Simulation summary

When AlAsS4 (space group Cmmm) is calculated with SevenNet-0 (machine-learned potential) (remark: doubtful: it relaxed to a cell whose proportions differ from the given one's by over 8%), the energy of formation is -0.24 eV per atom.

We ran AM05 on AgIn2 (space group R-3m) and found that its energy of formation is 0.07 eV per atom.